Computed values

[transition-state theory with Eckart tunneling on ωB97M-V//ωB97X-D3(BJ)] gas-phase abstraction reaction of AlH(CH₃)₂ with NH₂ to give AlH(CH₂)(CH₃) and NH₃ (remark: overstated, as the saddle lies below the reactants): log10 P_rxn (per collision, T = 100 °C, high-pressure limit) = -0.9, log10 P_rxn (per collision, T = 200 °C, high-pressure limit) = -1.6, log10 P_rxn (per collision, T = 300 °C, high-pressure limit) = -2.0, log10 P_rxn (per collision, T = 400 °C, high-pressure limit) = -2.3